Simulation summary

[GGA-PBEsol] NiPdZn2As2 (P-4m2): C33 = 155.5 GPa, C44 = 30.27 GPa, Hill-averaged Poisson ratio = 0.397, vL (polycrystal) = 4.516 km s⁻¹, isotropic aggregate VS = 1.866 km s⁻¹, Debye temperature from elastic constants = 250.3 K
[r²SCAN] Pt2CdGa (P4/mmm): C33 = 218.1 GPa, C44 = 49.08 GPa, Hill-averaged Poisson ratio = 0.386, vL (polycrystal) = 3.917 km s⁻¹, isotropic aggregate VS = 1.691 km s⁻¹, Debye temperature from elastic constants = 226.2 K
[rVV10] Zr3S5Te (P3m1): C33 = 42.83 GPa, C44 = 9.57 GPa, Hill-averaged Poisson ratio = 0.251
[GGA-PBEsol] Zn2Y6Ga3Si (I4mm): C33 = 103.2 GPa, C44 = 54.30 GPa, Hill-averaged Poisson ratio = 0.280, vL (polycrystal) = 4.593 km s⁻¹, isotropic aggregate VS = 2.537 km s⁻¹, Debye temperature from elastic constants = 302.1 K
[GGA-PBEsol] In3TiRh4 (P4/mmm): C33 = 221.5 GPa, C44 = 84.04 GPa, Hill-averaged Poisson ratio = 0.344, vL (polycrystal) = 5.048 km s⁻¹, isotropic aggregate VS = 2.459 km s⁻¹, Debye temperature from elastic constants = 328.2 K
[GGA-PBEsol] HfTiAl6 (P-6m2): C33 = 164.2 GPa, C44 = 68.66 GPa, Hill-averaged Poisson ratio = 0.250, vL (polycrystal) = 6.262 km s⁻¹, isotropic aggregate VS = 3.616 km s⁻¹, Debye temperature from elastic constants = 472.5 K
[HSE] SrSWO6 (P3): C33 = 52.92 GPa, C44 = 26.68 GPa, Hill-averaged Poisson ratio = 0.330, vL (polycrystal) = 3.820 km s⁻¹, isotropic aggregate VS = 1.925 km s⁻¹, Debye temperature from elastic constants = 262.3 K
[LDA] CdSb2 (I4122): C33 = 67.89 GPa, C44 = 26.43 GPa, Hill-averaged Poisson ratio = 0.337